| Formula | Space group | Case | Method | Remark | Substitution energy E$_{sub}$ [eV] |
|---|---|---|---|---|---|
| NbNi2Al | Fm-3m | Mo substituting for Nb, 1 in 8 | PET-OMat-S (machine-learned potential) | - | 0.97 |
| TaZrCN | P4/mmm | S$_{N}$, 1 in every 8 substituted | DFT-PBEsol | - | 2.67 |
| Hf$_{5}$Zr | P$\bar{6}$m2 | Sc$_{Hf}$ (site 2 of 3), 1 in every 20 substituted | PET-MAD-S 1.6 (machine-learned potential) | - | -0.09 |
| InGa4N5 | I-4 | Se substituting for N (next to 4 Ga), 1 in 15 | SevenNet-l3i5+D3(BJ) (machine-learned potential) | - | 1.42 |
| SrPd$_{5}$ | P6/mmm | Ba$_{Sr}$, 1 in every 6 substituted | PET-OMat-S (machine-learned potential) | - | 0.23 |
| ZrSnSSe$_{3}$ | P3m1 | Br$_{S}$, 1 in every 4 substituted | LAK | doubtful: it includes the strain energy of another functional's geometry | 0.33 |
| FeIn$_{2}$S$_{4}$ | I4$_{1}$/amd | N$_{S}$, 1 in every 16 substituted | DFT-PBEsol | - | 2.07 |
| BN | P$\bar{6}$m2 | Si$_{N}$ (site 1 of 2), 1 in every 24 substituted | rVV10 | - | 8.20 |
| GeSi$_{9}$C$_{4}$ | Cm | Ga$_{Si}$ (site 4 of 9), 1 in every 18 substituted | DFT-PBEsol | doubtful: it relaxed to a cell whose proportions differ from the given one's by over 8% | 0.16 |
| LiSnCl$_{3}$ | R3c | Hg$_{Li}$, 1 in every 6 substituted | SCAN | doubtful: it includes the strain energy of another functional's geometry | 4.18 |
| G-phase Hf$_{6}$Ni$_{16}$Ge$_{7}$ | - | As$_{Ge}$ (site 2 of 2), 1 in every 7 substituted | SevenNet-0 (machine-learned potential) | - | 0.23 |
| LiRh$_{2}$Si$_{2}$ | P4/mbm | Ge$_{Si}$, 1 in every 12 substituted | DFT-PBE | - | 0.67 |
| Ag$_{5}$PS$_{4}$Cl$_{2}$ | Amm2 | Si$_{P}$, 1 in every 4 substituted | DFT-PBEsol | - | -0.59 |
| Sn$_{2}$S$_{3}$Se | Ima2 | Te$_{Se}$, 1 in every 4 substituted | DFT-PBEsol | doubtful: it includes the strain energy of another functional's geometry | 0.62 |
| Cr$_{2}$WMoN$_{4}$ | P3m1 | Ti$_{Mo}$, 1 in every 4 substituted | rev-vdW-DF2 | doubtful: it includes the strain energy of another functional's geometry | -2.55 |
| SnCSi | P3m1 | In substituting for Sn (4-fold site), 1 in 8 | DFT (LDA) | doubtful: it includes the strain energy of another functional's geometry | 0.13 |
| CsAgBr$_{2}$ | P2$_{1}$/m | Te$_{Br}$ (4-fold site), 1 in every 16 substituted | LAK | doubtful: it includes the strain energy of another functional's geometry | 2.32 |
| kesterite-type Cu$_{2}$ZnSiSe$_{4}$ | - | Bi$_{Si}$, 1 in every 4 substituted | SevenNet-l3i5 (machine-learned potential) | - | 0.95 |
| InTe | I4/mcm | Se$_{Te}$, 1 in every 16 substituted | PET-OMat-S (machine-learned potential) | - | -0.25 |
| SrAlSi | P$\bar{6}$m2 | Bi$_{Si}$, 1 in every 8 substituted | SCAN | doubtful: it includes the strain energy of another functional's geometry | 0.67 |
| PtCuAl4 | I422 | Ag substituting for Pt, 1 in 4 | DFT-PBEsol | - | 2.35 |
| InAl3AsSb3 | R3m | Zn substituting for In, 1 in 4 | DFT-PBEsol | - | 0.07 |
| TaW$_{2}$Si$_{6}$ | C2/m | Sc$_{Ta}$, 1 in every 5 substituted | r2SCAN+D3(BJ)-ATM | - | 0.83 |
| YTaO4 | P21 | H substituting for O (site 2 of 4), 1 in 16 | DFT-PBEsol | doubtful: it includes the strain energy of another functional's geometry | 5.28 |